{"compound": "CuSeO4·5H2O", "space_group": "P-1", "method": "r2SCAN+U+rVV10", "average Cu Bader charge [e]": 1.37, "average H Bader charge [e]": 0.64, "average Se Bader charge [e]": 2.96, "average O Bader charge [e]": -1.20}
{"compound": "Ca3Gd4O9", "space_group": "R3", "method": "r2SCAN", "elastic stiffness constant C11 [GPa]": 189, "elastic stiffness constant C12 [GPa]": 101, "elastic stiffness constant C13 [GPa]": 63.1, "elastic stiffness constant C33 [GPa]": 227, "elastic stiffness constant C44 [GPa]": 30.0, "elastic stiffness constant C14 [GPa]": 8.2}
{"compound": "Ba2SrCaSb2O", "space_group": "Immm", "method": "r2SCAN+rVV10 shifted to the HSE06 gap", "static refractive index n(0)": 2.80, "high-frequency dielectric constant": 7.86, "refractive index at 589 nm": 3.11, "zero-frequency electronic birefringence Δn(0)": 0.204, "birefringence Δn at 589 nm": 0.135, "photon energy at which the direct absorption coefficient reaches 1 μm⁻¹ [eV]": 0.96}
{"compound": "RbKTl2O2", "space_group": "Cm", "method": "r2SCAN", "average Rb Bader charge [e]": 0.79, "average K Bader charge [e]": 0.81, "average Tl Bader charge [e]": 0.46, "average O Bader charge [e]": -1.25}
{"compound": "Pb3Bi2Po2S4", "space_group": "R-3m", "method": "r2SCAN+rVV10", "shortest Pb–S distance [Å]": 2.98, "shortest Bi–S distance [Å]": 3.01, "shortest Bi–Po distance [Å]": 3.10}
{"compound": "C20H32CoN6O12", "space_group": "P-1", "method": "r2SCAN+rVV10 shifted to the HSE06 gap", "photon energy at which the direct absorption coefficient reaches 1 μm⁻¹ [eV]": 2.84, "calculated absorption onset relative to the band gap [eV]": 0.13, "photon energy at which the direct absorption coefficient reaches 10 μm⁻¹ [eV]": 2.87, "absorption coefficient at 589 nm from direct transitions [per μm]": 0.00, "photovoltaic efficiency limit of a 0.5 μm film from direct optical transitions [%]": 5.4}
{"compound": "Fr3Co2F7", "space_group": "I4/mmm", "method": "r2SCAN+U", "total magnetic moment per atom [μB/atom]": 0.00}
{"compound": "Zr4C2SbSe", "space_group": "P-6m2", "method": "r2SCAN", "shortest Zr–C distance [Å]": 2.34, "shortest Zr–Se distance [Å]": 2.79, "shortest Zr–Sb distance [Å]": 3.02}